the gas-phase reaction HfCl4 + cyclo[CH2SiH2CH2SiH2] → Hf(CH2SiH2CH2SiH2Cl)Cl3 (second reactant: a molecular model of a carbosilane ring of two Si; surface modeled: a low-k organosilicate) was studied in ωB97M-V//ωB97X-D3(BJ) (remark: not checked against measurements; the new group bends back onto the metal, which a surface may not allow; the bond is only partly broken in the product), where its enthalpy change of the reaction at 298 K equals -25.0 kJ/mol, its Δ_rG(100 °C, 1 bar) equals 33.8 kJ/mol, its Δ_rG(200 °C, 1 bar) equals 50.0 kJ/mol, its Δ_rG(300 °C, 1 bar) equals 66.0 kJ/mol and its Δ_rG(400 °C, 1 bar) equals 81.9 kJ/mol.

the gas-phase reaction SnMe3(NHMe) → SnHMe3 + HN=CH2 was studied in CCSD(T)//PBE0-D3(BJ) (remark: not checked against measurements), where its reaction enthalpy ΔH_r at T = 298 K equals 101.5 kJ/mol.

the gas-phase reaction Si(CH3)3(N(C(CH3)(NCH(CH3)2))(CH(CH3)2)) → Si(CH3)3(N(C(CH3)(N))(CH(CH3)2)) + CH3CHCH3 was studied in ωB97M(2)//PBE0-D3(BJ) (remark: not checked against measurements), where its reaction enthalpy Δ_rH at T = 298 K equals 324.9 kJ/mol.

the gas-phase reaction Ru(C2H5)Cp(CO)2 + SiH(NH2)3 → RuH(C2H5)(CO)2 + Si(NH2)3(cyclo[CHCHCHCHCH]) (second reactant: a molecular model of a hydride on nitride; surface modeled: silicon nitride) was studied in r2SCAN-D4//ωB97X-D3(BJ) (ωB97X-V for some structures) (remark: not checked against measurements), where its enthalpy change of the reaction at 298 K equals 155.5 kJ/mol.

Within ωB97M-V//PBE0-D3(BJ), the gas-phase reaction SiH3(NMe2) + HF → SiH2F(NMe2) + H2 is found to have a reaction enthalpy ΔH_r at T = 298 K of -144.5 kJ/mol, a ΔG (298 K, 1 bar) of -136 kJ/mol, a ΔG (500 K, 1 bar) of -130 kJ/mol and a ΔG (700 K, 1 bar) of -125 kJ/mol.

the gas-phase reaction CrCp2 + HF → CrCpF + CpH was studied in PBE0-D3(BJ) (remark: not checked against measurements; a ground state's spin is unsure), where its reaction enthalpy ΔH_r at T = 298 K equals 44.5 kJ/mol and its entropy change of the reaction at 298 K and 1 bar equals 60 J/(mol K).

the gas-phase oxidative addition Ir(C2H4)(acac) + HCl → IrH(C2H4)(acac)Cl (acac: acetylacetonate) was studied in ωB97M-V//ωB97X-D3(BJ) (remark: this method missed its lab check on transition metals' reaction enthalpies), where its enthalpy change of the reaction at 298 K equals -196.3 kJ/mol, its Δ_rG(100 °C, 1 bar) equals -141.1 kJ/mol, its Δ_rG(200 °C, 1 bar) equals -126.2 kJ/mol, its Δ_rG(300 °C, 1 bar) equals -111.3 kJ/mol and its Δ_rG(400 °C, 1 bar) equals -96.6 kJ/mol.

Within ωB97M-V//PBE0-D3(BJ), the gas-phase reaction Ti(iBu)Cl3 → TiHCl3 + Me2C=CH2 (remark: not checked against measurements) is found to have a reaction enthalpy ΔH_r at T = 298 K of 125.3 kJ/mol, a ΔG (298 K, 1 bar) of 75 kJ/mol, a ΔG (500 K, 1 bar) of 39 kJ/mol and a ΔG (700 K, 1 bar) of 2 kJ/mol.

Within RPBE//PBE0-D3(BJ), the gas-phase reaction Al(N(CH3)2)2Cp → AlH(N(CH3)2)Cp + CH3NCH2 (remark: not checked against measurements) is found to have a reaction enthalpy Δ_rH at T = 298 K of 84.1 kJ/mol.

Within PBE0-D3(BJ), the gas-phase reaction CH3CHNCH3 → CH3CHNCH2 + H (remark: not checked against measurements) is found to have a reaction enthalpy Δ_rH at T = 298 K of 351.0 kJ/mol and a Δ_rS(298 K, 1 bar) of 119 J/(mol K).

Within ωB97M(2)//PBE0-D3(BJ), the gas-phase reaction Si(NEtMe)(OMe)3 → Si(NHMe)(OMe)3 + C2H4 (remark: not checked against measurements) is found to have a reaction enthalpy ΔH_r at T = 298 K of 80.5 kJ/mol.

the gas-phase reaction CH2CHOH → CH2CO + H2 was studied in PBE0-D3(BJ) (remark: not checked against measurements), where its reaction enthalpy Δ_rH at T = 298 K equals 82.1 kJ/mol and its Δ_rS(298 K, 1 bar) equals 116 J/(mol K).

Within optB88-vdW//PBE0-D3(BJ), the gas-phase reaction Al(CH3CH(CH3)O)I2 → AlHI2 + CH3C(CH3)O (remark: not checked against measurements) is found to have a reaction enthalpy Δ_rH at T = 298 K of 168.8 kJ/mol.

Within r2SCAN-D4//PBE0-D3(BJ), the gas-phase reaction Ti(vinyl)(OMe)3 → TiH(OMe)3 + C2H2 (remark: not checked against measurements) is found to have a reaction enthalpy ΔH_r at T = 298 K of 192.0 kJ/mol.

the gas-phase reaction Ge(NiPr2)4 → Ge(NHiPr)(NiPr2)3 + propene was studied in ωB97M-V//PBE0-D3(BJ) (remark: not checked against measurements), where its reaction enthalpy ΔH_r at T = 298 K equals 17.1 kJ/mol, its ΔG (298 K, 1 bar) equals -51 kJ/mol, its ΔG (500 K, 1 bar) equals -96 kJ/mol and its ΔG (700 K, 1 bar) equals -140 kJ/mol.

the gas-phase reaction WCl5 + Si(OH)(CH3)(OSiH3)2 → W(OSi(CH3)(OSiH3)2)Cl4 + HCl (second reactant: a molecular model of a silanol beside a methyl; surface modeled: a low-k organosilicate) was studied in ωB97M-V//ωB97X-D3(BJ) (remark: not checked against measurements; strong spin-orbit coupling is left out), where its enthalpy change of the reaction at 298 K equals -66.1 kJ/mol, its Δ_rG(100 °C, 1 bar) equals -45.2 kJ/mol, its Δ_rG(200 °C, 1 bar) equals -39.6 kJ/mol, its Δ_rG(300 °C, 1 bar) equals -34.1 kJ/mol and its Δ_rG(400 °C, 1 bar) equals -28.6 kJ/mol.